First-principles data

| compound | space group | method | bulk modulus [GPa] |
|---|---|---|---|
| BaLa2WO7 | P21/c | r2SCAN+rVV10 | 113 |